Computed values

We ran DFT (LDA) on As1 Si2 Zr5 in Fmmm, no. 69 and found that its near-Fermi-level density of states (DOS, window half-width ≈ 0.4 eV) is 0.838 states/eV per atom. When a potassium-on-barium substitution in Ba1 F6 Ir1 in R3̄m, no. 166 (1/8 substitution) is calculated with DFT-PBEsol, the near-Fermi-level density of states (DOS, window half-width ≈ 0.4 eV) is 0.615 states/eV per atom, the spin polarisation in the vicinity of the Fermi level is -65.30 %, the M_tot per cell is 9 μB and the maximum site-projected spin moment is 0.650 μB. We ran DFT (LDA) on Ag2 In6 Sn1 in Cm, no. 8 and found that its near-Fermi-level density of states (DOS, window half-width ≈ 0.4 eV) is 0.410 states/eV per atom. When Cu1 In3 Pd4 in P4/mmm, no. 123 is calculated with OFR2, the near-Fermi-level density of states (DOS, window half-width ≈ 0.4 eV) is 0.348 states/eV per atom. We ran r2SCAN+D3(BJ) on Ir1 V3 Zr2 in P6₃/mmc, no. 194 and found that its near-Fermi-level density of states (DOS, window half-width ≈ 0.4 eV) is 0.935 states/eV per atom. When Ir3 La2 Mn1 P4 in P4̄m2, no. 115 is calculated with DFT-r2SCAN, the near-Fermi-level density of states (DOS, window half-width ≈ 0.4 eV) is 0.476 states/eV per atom. When a neutral Ag-on-Pt antisite in Y2PtAg in P4/mmm (32-atom cell) is calculated with DFT-PBEsol, the near-Fermi-level density of states (DOS, window half-width ≈ 0.4 eV) is 0.702 states/eV per atom. When a neutral vacant lanthanum site in Ag1 La2 Si3 in P6̄m2, no. 187 (24-atom supercell) is calculated with DFT-PBEsol, the near-Fermi-level density of states (DOS, window half-width ≈ 0.4 eV) is 0.608 states/eV per atom.